Calculated properties

bare (0001) surface of α-Al2O3, surface Al atom (bonded to 3 O, and to S of the adsorbate; 0.6 Å above the adsorbate-free surface's top heavy atom) beside reacted H2S (split into SH (on Al) and H (on O)), surface coverage 0.73 nm⁻² / r²SCAN ΔSCF on r²SCAN+rVV10 geometries (remark: its lab check passed, but had no case like this; its calibration, in a metal, may not carry over; other products may be lower) / core-level Al 2p3/2 binding energy (from the vacuum level of the adsorbate-free surface, calibrated to one measured line): 78.39 eV